DFT results

gas-phase reaction Si2Cl6 + NH3 → Si(SiCl3)Cl2(NH2) + HCl by transition-state theory on r2SCAN-D4//PBE0-D3(BJ) (remark: not checked against measurements; the barrier from the reactants' complex may be much higher) => lg(k′/s⁻¹) at 200 °C and 100 Pa coreactant partial pressure, pseudo-first-order -1.2, lg(k′/s⁻¹) at 300 °C and 100 Pa coreactant partial pressure, pseudo-first-order -0.6, lg(k′/s⁻¹) at 400 °C and 100 Pa coreactant partial pressure, pseudo-first-order -0.1
SiH3SiH2 on Cl-precovered Rh(111) (6.0 Cl/nm²), supercell area of 1.01 nm² by r2SCAN+rVV10//rev-vdW-DF2 (remark: the same calculation in rev-vdW-DF2 missed its lab check on clean surfaces; a bond is so stretched that an adsorbate may be little more than its pieces; an adsorbed state may be short-lived; the slab's lower magnetic state isn't used) => formation energy w.r.t. SiH4(g) + H2(g) -3.33 eV
isolated Mo adatom on Co(0001) with 25% Zr in the top layer by RPBE (remark: functionals disagree on its spin; the added element's arrangement is assumed) => shortest distance to an Co atom at the most stable adsorption site 2.26 Å, adatom height at the lowest-energy site, relative to the outermost atom of the clean surface 1.14 Å, Bader charge at the lowest-energy site -0.10 e, abs(μ_spin) on the adatom (Hirshfeld, lowest site) 0.44 μ_B
H2SO4-aided aqueous reaction of water with the SiO2 model cluster SiF3-OSiH3 that breaks the Si–O bond, associative reaction path, 1 M etchant as a preformed complex, 3 added explicit waters by ωB97M-V/C-PCM//B3LYP-D4 (remark: this method missed its lab check; in ωB97M-V/SMD it lies below a neighboring minimum, so is no barrier from that side) => G_rel of the 2nd TS (H transfer, 25 °C, reference: reactants at infinite separation) 45.7 kJ mol⁻¹
one V atom on a free-standing graphene monolayer with a divacancy and 4 substitutional O at its rim, at its final position after adsorption by r2SCAN+rVV10 (remark: this method missed its lab check) => atom–sheet distance, measured from the sheet's mid-plane 0.51 Å
amorphous SiO2 with 4.1 OH per 100 Å² of surface, reaction O-H* + Hf(OtBu)4 → O-Hf(OtBu)3* + tBuOH (Hf(OtBu)4 = tetrakis(tert-butoxo)hafnium) at a full inhibitor layer of (dimethylamino)trimethylsilane (bound by SiMe3(NMe2) + H* → SiC3H9* + C2H7N; 2.8 per nm²), less one molecule per cell,, cell footprint 1.45 nm², gas pressure set to 10 Pa by transition-state theory on HSE06-D3(BJ)//r2SCAN+rVV10 (remark: not checked against measurements; one patch of a glass that a learned potential made; the slab has a lower form; with estimated vibrations) => common logarithm of the net per-site reaction rate in s⁻¹ at 150 °C, competition from other reactions ignored -3.8, common logarithm of the net per-site reaction rate in s⁻¹ at 250 °C, competition from other reactions ignored -4.3, common logarithm of the net per-site reaction rate in s⁻¹ at 350 °C, competition from other reactions ignored -4.6
Heusler MgNi2In (space group Fm-3m), r2SCAN structure by LAK + Boltzmann transport with a constant relaxation time (remark: the same calculation in r2SCAN missed its lab check on Hall coefficients for a constant mean free path; the mean Hall coefficient's sign depends on the scattering that is assumed) => ordinary low-field Hall coefficient R_H at 295 K (negative for electrons) 0.440 ×10⁻¹⁰ m³/C
amorphous In-Zn oxide (In:Zn = 2:1), O atom (bonded to 3 In and 1 Zn; 3.42 Å from the defect) at interstitial H (charge +1; as a hydroxyl; nearest metals In at 2.6 Å, In at 2.6 Å, Zn at 2.7 Å, Zn at 2.8 Å and Zn at 3.0 Å) by HSE06 on r2SCAN geometries (remark: such values missed their lab check; a learned potential made the glass; includes a lasting rearrangement of the glass) => ¹⁷O quadrupolar coupling constant C_Q -1.19 MHz
diamond cubic Si (space group Fd-3m), interstitial F, charge +1, C2 symmetry, local vibrational mode: the only one, an asymmetric Si-F-Si stretch by HSE06 at r2SCAN's lattice => harmonic wavenumber for a supercell of 64 lattice sites with single-k-point sampling 620 1/cm
monoclinic hafnia, Mn substituting for Hf (Mn_Hf), charge +1, spin 2, about C1 symmetry, nucleus: O with 3 Hf at 2.05 to 2.14 Å, 5.19 Å from the atom with the most spin by PBEsol on HSE06 geometries (remark: the ground state is unsure; the sign means little, as η is near 1) => ¹⁷O nuclear quadrupole coupling e²Qq/h -1.21 MHz
aqueous conversion of [ZnCl(OH)(H2O)2] (distorted tetrahedral, singlet) to [ZnCl(OH)(H2O)3] (trigonal bipyramidal, singlet), reaction balanced with liquid water by PBE0-D3(BJ)/SMD//B3LYP-D4 with no outer waters (remark: not checked against measurements) => standard Gibbs free energy change at 25 °C 15.4 kJ mol⁻¹
the gas-phase oxidative addition Mo(CH2CHCH2)Cp(CO) + H2O → MoH(CH2CHCH2)Cp(OH)(CO) by ωB97X-D3(BJ) => O–H distance in the product (broken bond) 2.43 Å, MBO(O···H) for the cleaved bond in the product 0.00, new Mo–O bond length in the product 2.06 Å, Mayer bond order of the product's new molybdenum–oxygen bond 0.84, new Mo–H bond length in the product 1.69 Å, Mayer bond order of the product's new molybdenum–hydrogen bond 0.89